Computed values

* K3PuO4(OH)2·2H2O (space group P21/c): DFT-r2SCAN one-dimensional rms displacement of K atoms at 298 K 0.139 angstrom, one-dimensional rms displacement of Pu atoms at 298 K 0.096 angstrom, one-dimensional rms displacement of O atoms at 298 K 0.135 angstrom, one-dimensional rms displacement of H atoms at 298 K 0.171 angstrom
* F6MoNi (space group R-3): r2SCAN+U one-dimensional rms displacement of Ni atoms at 298 K 0.088 angstrom, one-dimensional rms displacement of Mo atoms at 298 K 0.081 angstrom, one-dimensional rms displacement of F atoms at 298 K 0.117 angstrom
* Cr4O9V2 (space group P-3c1): r2SCAN+U one-dimensional rms displacement of Cr atoms at 298 K 0.055 angstrom, one-dimensional rms displacement of V atoms at 298 K 0.056 angstrom, one-dimensional rms displacement of O atoms at 298 K 0.066 angstrom
* BaH6IrNa (space group F-43m): DFT-r2SCAN one-dimensional rms displacement of Na atoms at 298 K 0.187 angstrom, one-dimensional rms displacement of Ba atoms at 298 K 0.110 angstrom, one-dimensional rms displacement of Ir atoms at 298 K 0.108 angstrom, one-dimensional rms displacement of H atoms at 298 K 0.183 angstrom